1. In₃Te₈Y₃Zr (R3̄m), T/K = 300: r2SCAN+rVV10 50% thermal conductivity accumulation frequency 34 cm-1, 90% thermal conductivity accumulation frequency 136 cm-1
2. Gd2W2O9 (P21/c), at 300 K: r2SCAN 50% thermal conductivity accumulation frequency 47 cm-1, 90% thermal conductivity accumulation frequency 146 cm-1
3. AsFeP (Pmn2₁), T/K = 300: r2SCAN 50% thermal conductivity accumulation frequency 130 cm-1, 90% thermal conductivity accumulation frequency 267 cm-1
4. AlBa₂H₇ (C2/c), T/K = 600: r2SCAN 50% thermal conductivity accumulation frequency 40 cm-1, 90% thermal conductivity accumulation frequency 82 cm-1
5. CaO₆PtSr₃ (R3̄c), T/K = 600: r2SCAN 50% thermal conductivity accumulation frequency 73 cm-1, 90% thermal conductivity accumulation frequency 164 cm-1
6. Co2FeSnO6 (R3), at 300 K: r2SCAN+U 50% thermal conductivity accumulation frequency 73 cm-1, 90% thermal conductivity accumulation frequency 160 cm-1
7. B₂C₆Ca (Fmm2), T/K = 600: r2SCAN 50% thermal conductivity accumulation frequency 585 cm-1, 90% thermal conductivity accumulation frequency 980 cm-1
8. CoMg₃O₄ (Cmmm), T/K = 300: r2SCAN+U 50% thermal conductivity accumulation frequency 104 cm-1, 90% thermal conductivity accumulation frequency 346 cm-1
9. Ga₂S₂Se (Cc), T/K = 600: r2SCAN 50% thermal conductivity accumulation frequency 39 cm-1, 90% thermal conductivity accumulation frequency 76 cm-1
10. TiGeSi (C2/c), at 600 K: r2SCAN 50% thermal conductivity accumulation frequency 88 cm-1, 90% thermal conductivity accumulation frequency 242 cm-1
11. C₇Y₄ (P2₁/c), T/K = 300: r2SCAN 50% thermal conductivity accumulation frequency 71 cm-1, 90% thermal conductivity accumulation frequency 170 cm-1
12. BaCuS₃Ti (Cmcm), T/K = 300: r2SCAN 50% thermal conductivity accumulation frequency 59 cm-1, 90% thermal conductivity accumulation frequency 154 cm-1
13. rock salt PoSr, T/K = 300: r2SCAN+rVV10 50% thermal conductivity accumulation frequency 44 cm-1, 90% thermal conductivity accumulation frequency 67 cm-1
14. Ti2Ge3Si (Pmma), at 600 K: r2SCAN 50% thermal conductivity accumulation frequency 89 cm-1, 90% thermal conductivity accumulation frequency 195 cm-1
15. BO₃Y (P1̄), T/K = 300: r2SCAN 50% thermal conductivity accumulation frequency 77 cm-1, 90% thermal conductivity accumulation frequency 207 cm-1
16. AgInTe₃Zn (Cm), T/K = 300: r2SCAN+rVV10 50% thermal conductivity accumulation frequency 22 cm-1, 90% thermal conductivity accumulation frequency 62 cm-1
17. Cu₂MgS₂Se₂Si (C2), T/K = 600: r2SCAN 50% thermal conductivity accumulation frequency 31 cm-1, 90% thermal conductivity accumulation frequency 63 cm-1
18. scheelite-type CaO₄Se, T/K = 300: r2SCAN 50% thermal conductivity accumulation frequency 88 cm-1, 90% thermal conductivity accumulation frequency 194 cm-1
19. ZnNi2O4 (I41/a), at 600 K: r2SCAN+U 50% thermal conductivity accumulation frequency 79 cm-1, 90% thermal conductivity accumulation frequency 223 cm-1
20. BiO₂ (C2/c), T/K = 600: r2SCAN 50% thermal conductivity accumulation frequency 49 cm-1, 90% thermal conductivity accumulation frequency 201 cm-1
21. MgNb4O10 (P1), at 300 K: r2SCAN 50% thermal conductivity accumulation frequency 67 cm-1, 90% thermal conductivity accumulation frequency 178 cm-1
22. HfTe5 (Cmcm), at 300 K: r2SCAN+rVV10 50% thermal conductivity accumulation frequency 34 cm-1, 90% thermal conductivity accumulation frequency 96 cm-1
23. Au₃CsSe₂ (P3̄m1), T/K = 300: r2SCAN+rVV10 50% thermal conductivity accumulation frequency 20 cm-1, 90% thermal conductivity accumulation frequency 56 cm-1
24. La₂Ni₂O₅ (P4₂/m), T/K = 600: r2SCAN+U 50% thermal conductivity accumulation frequency 60 cm-1, 90% thermal conductivity accumulation frequency 251 cm-1
25. CrO₈Pt₃ (P6₃mc), T/K = 300: r2SCAN 50% thermal conductivity accumulation frequency 66 cm-1, 90% thermal conductivity accumulation frequency 170 cm-1
26. At₂CLu₂ (P3̄m1), T/K = 600: r2SCAN+rVV10 50% thermal conductivity accumulation frequency 38 cm-1, 90% thermal conductivity accumulation frequency 103 cm-1
27. O₇TaY₃ (P1̄), T/K = 300: r2SCAN 50% thermal conductivity accumulation frequency 52 cm-1, 90% thermal conductivity accumulation frequency 234 cm-1
28. 24R-SiC (R3m), at 300 K: r2SCAN 50% thermal conductivity accumulation frequency 171 cm-1, 90% thermal conductivity accumulation frequency 361 cm-1
29. δ-Pd2Al3 (P-3m1), at 300 K: r2SCAN 50% thermal conductivity accumulation frequency 59 cm-1, 90% thermal conductivity accumulation frequency 116 cm-1
30. N₈SiTi₇ (Fm3̄m), T/K = 600: r2SCAN 50% thermal conductivity accumulation frequency 95 cm-1, 90% thermal conductivity accumulation frequency 175 cm-1
31. La₂MnN₃ (Immm), T/K = 300: r2SCAN 50% thermal conductivity accumulation frequency 88 cm-1, 90% thermal conductivity accumulation frequency 277 cm-1
32. Cr₂F₅ (C2/c), T/K = 300: r2SCAN+U 50% thermal conductivity accumulation frequency 78 cm-1, 90% thermal conductivity accumulation frequency 383 cm-1